Computed values

KLaHf$_2$O$_6$ (Amm2, #38) by MACE-MPA-0 (machine-learned potential) => atomic volume 14 Å³ per atom